Au8Ag3, (100) film, about 13 Å thick ({510} on the underlying cubic axes), with Hg for the outermost Au
functional: WC
density of states within about 0.2 eV of the Fermi level: 0.256 states/eV per atom

NiTa2O6 (P42/mnm), Ca substituting for Ta, 1 in 8
functional: r²SCAN-L
net spin moment of the cell: 5 μB
largest spin moment on one atom: 1.285 μB

GaIn6Sb7 (P1), neutral In-site vacancy (V_{In}) (site 2 of 6), 28-atom cell
functional: DFT-PBEsol
calculated gap between filled and empty levels: 0.000 eV

InZnCa (P-62m), (10-10) face, 12.6 Å film
functional: DFT-PBEsol
density of states within about 0.2 eV of the Fermi level: 0.535 states/eV per atom

MoTi7CN3 (Cm), neutral Ti-site vacancy (V_{Ti}) (site 6 of 7), 36-atom cell, from the pure elements
functional: DFT (LDA)
remark: doubtful: it includes the strain energy of another functional's geometry
formation energy: 4.85 eV

CaMg3Nb2N6 (P1)
functional: SevenNet-0 (machine-learned potential)
shear modulus (Hill average): 51.45 GPa
Young's modulus (Hill average): 136.4 GPa
highest zone-centre vibration of the computed cell: 745.9 cm⁻¹
energy of mixing from Ca2NbN3 and Mg2NbN3 in the C2/c structure: 29.27 meV/atom
Poisson's ratio (Hill average): 0.326
longitudinal speed of sound in a polycrystal: 7.109 km/s

CuSiO3 (Pmma)
functional: LDA+U+SOC
remark: not the ground state
largest spin moment on one atom: 0.678 μB
largest orbital moment on one atom, in size: 0.046 μB

ZrHfH4S4 (C2/m)
functional: rVV10
volume: 19.1 Å³ per atom

InZn2La2 (P4/mbm), (1 0 0) face, 10.8 Å film
functional: DFT-PBEsol
surface energy: 1.04 J/m²

ZnAuMg6 (I4/mmm), (1 0 0) face, 6.8 Å film
functional: DFT (r2SCAN)
surface energy: 0.81 J/m²

LuSeO3Cl (Pnma)
functional: hybrid DFT (HSE06)
calculated widest gap near the Fermi level: 6.145 eV
calculated gap between filled and empty levels: 6.145 eV

Pt3NiV2Si6 (Fmm2)
functional: DFT (r2SCAN)
formation energy: -0.44 eV per atom

δ-MoN (P63mc), K substituting for Mo (site 2 of 2), 1 in 16
functional: DFT (r2SCAN)
lattice constant a: 5.838 Å
lattice constant c: 5.627 Å
mean distance from the doped site to its 6 nearest neighbours: 2.358 Å
change in volume per atom: 3.111 %

PdSc2Si2 (P4/mbm), (1 0 0) face, 6.3 Å film
functional: DFT (r2SCAN)
surface energy: 1.70 J/m²

RuCoYGe2 (I-4m2), (1 0 0) face, 4.0 Å film
functional: rev-vdW-DF2
remark: doubtful
net magnetic moment: 0.14 μB per atom

Al4GaSb5 (I-4m2), (1 0 0) face, 4.4 Å film
functional: hybrid DFT (HSE06)
mean distance to the nearest neighbour: 2.612 Å
distance between the film's outermost nuclei: 3.129 Å
shortest distance between two atoms: 2.606 Å